At the LAK on r2SCAN geometries level, an O atom (bonded to 2 In and 2 Ga; 3.20 Å from the defect) at an O vacancy holding one H (charge +1; as H on metal; the missing O was bonded to 2 In and 1 Zn; nearest metals In at 2.1 Å, In at 2.1 Å, Zn at 2.7 Å, Zn at 3.6 Å and Zn at 3.6 Å) in underdense amorphous InGaZnO4 of density 5.53 g/cm³ (remark: such values missed their lab check; a learned potential made the glass) shows a quadrupole coupling C_Q of ¹⁷O of 1.56 MHz.